Computed values

orthorhombic ordered CdS$_{0.4}$Se$_{0.6}$ [Imm2], (1 0 0) facet, 8.5-Å-thick slab by r2SCAN meta-GGA -> calculated direct band gap 1.905 eV
rhombohedral NiSnBi [R$\bar{3}$m] by GGA-PBEsol -> enthalpy of formation -0.11 eV per atom
trigonal Cd$_6$S$_2$Se$_3$Te [P31m] by HSE06 hybrid DFT -> calculated energy gap 1.71 eV
Pd2Te [I4/mmm], (001) surface, 4.1 Å film by GGA-PBEsol (remark: doubtful) -> D(E) averaged from about 0.2 eV below to about 0.2 eV above E$_F$ 0.451 states/eV per atom
monoclinic ordered PtS$_{1.5}$Se$_{0.5}$ [Pm], neutral vacant sulfur site (site 2 of 3), supercell of 24 atoms by r²SCAN+D3(BJ) -> average outward breathing displacement of the defect's nearest neighbours -0.022 Å, largest displacement of a host atom 0.096 Å
γ-Ti3O5 [C2/c], Cr substituting for Ti (site 2 of 2), 1 in 12 by HSE06 hybrid DFT (remark: doubtful: the cells may be in different spin or electronic states, so their differences needn't come from the stated change) -> D(E) averaged from about 0.4 eV below to about 0.4 eV above E$_F$ 0.017 states/eV per atom
MgBe2S3 [Cc], (010) surface, 5.5 Å film by WC -> calculated direct band gap 3.164 eV
Nb8Au [I4/mmm], (110) surface, 20.5 Å film by HSE06 hybrid DFT -> D(E) averaged from about 0.2 eV below to about 0.2 eV above E$_F$ 0.810 states/eV per atom
monoclinic Li$_2$ScSbS$_4$ [P2/m] by HSE06 hybrid DFT -> calculated energy gap 1.87 eV
tetragonal MgLaIrGe$_2$ [I$\bar{4}$m2], (1 0 0) facet, 6.2-Å-thick slab by r²SCAN+SOC -> vacuum work function 3.61 eV
orthorhombic CoGa$_2$Al$_6$ [Immm], (0 0 1) facet, 12.4-Å-thick slab by r2SCAN meta-GGA (remark: doubtful: the k-mesh, or the interpolation on it, may be too coarse) -> vacuum work function 4.55 eV
rhombohedral BaCaPt$_3$Cu [R3m] by SevenNet-0 (machine-learned potential) -> volume per atom 20.1 Å3/atom
trigonal V$_6$Ge$_2$P [P31m], neutral antisite vanadium on the germanium sublattice, vs. pure elements, 27 atoms/cell by DFT-LDA (remark: doubtful: it includes the strain energy of another functional's geometry) -> defect formation enthalpy ΔH$_f$ 1.45 eV
orthorhombic KTlCdSnTe$_4$ [I222], (0 0 1) facet, 12.7-Å-thick slab by HSE06 hybrid DFT -> CBM depth below vacuum 4.02 eV
MgY2Te4 [I41/amd], Cu substituting for Mg, 1 in 4 by HSE06 hybrid DFT -> calculated width of the largest electronic gap close to E$_F$ 0.973 eV, calculated gap between the highest occupied and lowest unoccupied levels 0.000 eV
monoclinic Cd$_4$Zn$_2$SeS$_3$Te$_2$ [Cm] by PBEsol+D3(BJ) (remark: doubtful: it includes the strain energy of another functional's geometry) -> enthalpy of formation -0.42 eV per atom
Zr2CoGe2 [C2/m], (010) surface, 7.9 Å film by r2SCAN meta-GGA -> average distance from each atom to its closest neighbor 2.466 Å, slab thickness between the outermost nuclei 6.673 Å, shortest nearest-neighbor distance 2.241 Å
orthorhombic MgCd$_2$O$_3$ [Cmc2$_1$], (1 0 0) facet, 5.3-Å-thick slab by sX-LDA -> CBM depth below vacuum 4.05 eV
Sc$_2$PtPd, slab model of the (110) surface, ca. 9 Å thick by DFT-LDA (remark: doubtful) -> D(E) averaged from about 0.2 eV below to about 0.2 eV above E$_F$ 0.607 states/eV per atom
trigonal SrNiTeO$_6$ [P312], neutral vacant oxygen site, supercell of 27 atoms by r2SCAN meta-GGA -> total spin magnetic moment of the cell 2 μB, maximum spin magnetic moment on a single atom 0.862 μB
monoclinic Y$_2$CoSi$_2$ [C2/m], (0 1 0) facet, 6.1-Å-thick slab by GGA-PBEsol -> surface energy γ 1.88 J/m^2
alpha-SrSiO3 [C2/c], Na substituting for Sr (site 2 of 2), 1 in 6 by r²SCAN+rVV10 -> ΔE$_{sub}$ 6.05 eV
monoclinic ordered In$_{0.4}$Al$_{0.2}$Ga$_{0.4}$P$_{0.8}$As$_{0.2}$ [Cm] by r²SCAN+D4 (remark: doubtful: it includes the strain energy of another functional's geometry) -> enthalpy of formation -0.47 eV per atom
Cu7Al6 [R-3m], (10-11) surface, 12.4 Å film by r²SCAN+D3(BJ) -> surface energy γ 1.70 J/m^2
GeSSe, sheet by r²SCAN+D3(BJ) (remark: doubtful) -> IP 4.76 eV
rhombohedral CaPuO$_4$ [R$\bar{3}$m], (11$\bar{2}$0) facet, 3.8-Å-thick slab by r2SCAN meta-GGA -> IP 4.59 eV
tetragonal RuIr$_2$NiAl$_4$ [P4mm], (1 1 0) facet, 8.4-Å-thick slab by SOGGA -> vacuum work function 4.93 eV
Mg5Ag2Zn [Pbam], neutral Zn vacancy, 32-atom cell, from the pure elements by r2SCAN meta-GGA -> defect formation enthalpy ΔH$_f$ 0.37 eV
triclinic ordered Cs$_{0.75}$Rb$_{0.25}$Hg [P1] by PET-MAD-S 1.6 (machine-learned potential) -> enthalpy of formation -0.24 eV per atom
RhInBi [F-43m], (110) surface, 20.5 Å film by GGA-PBEsol -> calculated energy gap 0.00 eV
tetragonal Mn$_4$FePtNi$_4$ [P4/m], (1 1 0) facet, 14.1-Å-thick slab by r2SCAN meta-GGA -> vacuum work function 3.81 eV
tetragonal Mg$_2$ScPd$_3$ [P4/mmm], neutral vacant palladium site (next to 8 Mg and 6 Pd), vs. pure elements, 48 atoms/cell by GGA-PBEsol -> defect formation enthalpy ΔH$_f$ 1.46 eV